{"compound": "OH-terminated amorphous InGaZnO4 (6.9 OH nm⁻²)", "system": "surface Ga atom (bonded to 4 O, and to N of the adsorbate; 1.0 Å below the adsorbate-free surface's top heavy atom; one of 2 alike) beside intact adsorbed In(NMe2)3, coverage 0.86 per nm²", "method": "PBEsol ΔSCF on r²SCAN+rVV10 geometries", "remark": "its lab check passed, but had no case like this; one small patch, and a learned potential made the glass; the surface is metastable, as it has a lower form; its calibration, in a metal, may not carry over", "Ga 2p3/2 binding energy (referenced to the vacuum level of the adsorbate-free surface, calibrated to one measured line) [eV]": 1121.75}